Simulation summary

| crystal | space group | system | method | remark | surface formation energy [J m⁻²] |
|---|---|---|---|---|---|
| intermetallic TiRuAgAl | #119 | (100) facet, film thickness 7.5 Å | AM05 | doubtful: it includes the strain energy of another functional's geometry | 1.82 |
| NaSr3Sb2H | Immm | (100) surface, 11.8 Å film | r2SCAN+SOC | doubtful: it includes the strain energy of another functional's geometry | 0.93 |
| intermetallic RhCu5 | #65 | (100) facet, film thickness 7.3 Å | r2SCAN | - | 1.89 |
| indium gallium aluminum antimonide InGa3AlSb5 | #8 | (010) facet, film thickness 6.6 Å | r2SCAN | - | 0.57 |
| RuGa2 | Fddd | (001) surface, 6.5 Å film | MACE-MPA-0 (machine-learned potential) | - | 1.30 |
| hafnium titanium phosphide HfTi3P2 | #107 | (100) facet, film thickness 3.6 Å | r2SCAN+SOC | doubtful: it includes the strain energy of another functional's geometry | 2.10 |
| titanium tantalum oxide TiTaO4 | #14 | (001) facet, film thickness 10.1 Å | MACE-MPA-0 (machine-learned potential) | - | 0.80 |
| intermetallic SrCa4Au2 | #11 | (100) facet, film thickness 7.6 Å | AM05 | doubtful: it includes the strain energy of another functional's geometry | 0.78 |
| MgZn4O5 | Immm | (010) surface, 6.4 Å film | BLYP | doubtful: it includes the strain energy of another functional's geometry | 0.31 |
| LiBaBi | P4/nmm | (100) surface, 12.4 Å film | r2SCAN | doubtful: it includes the strain energy of another functional's geometry | 0.57 |
| intermetallic Ag6ZnSn2 | #71 | (110) facet, film thickness 11.4 Å | TM | doubtful: it includes the strain energy of another functional's geometry | 0.71 |
| Ba2Cu3O5 | Cmmm | (100) surface, 5.9 Å film | LDA | doubtful: it includes the strain energy of another functional's geometry | 1.03 |
| intermetallic ZrAgAl | #63 | (100) facet, film thickness 9.3 Å | r2SCAN | - | 1.60 |
| YNb2Ru3 | P4/mmm | (110) surface, 4.4 Å film | HSE12 | doubtful: it includes the strain energy of another functional's geometry | 2.04 |
| intermetallic Rh3In4 | #166 | (0001) facet, film thickness 7.2 Å | r2SCAN | - | 1.10 |
| HfZrTi2N4 | P4mm | (110) surface, 4.4 Å film | r2SCAN+rVV10 | - | 1.77 |